We ran r2SCAN+D3(BJ) on Cd₂ZnSSe₂ in No. 36 and found that its computed widest DOS gap near the Fermi level EF is 1.484 eV and its computed E_gap (HOMO-LUMO) is 1.484 eV.